Simulation summary

* Ga4Al2P5As (space group Cm), +1% biaxial strain in the (001) plane: DFT (PBE) calculated band gap 1.3 eV
* MnSe (space group P63/mmc), on the lattice of NiSe: DFT (PBE) calculated band gap 0.0 eV; vs measured: unstrained MnSe (NaCl type, Fm-3m): band gap = 2.5 eV
* cubic NbCd3 (space group #221): LDA (VWN) calculated band gap 0.0 eV
* tetragonal SnSi2C3 (space group #119): PBE0@PBE calculated band gap 2.6 eV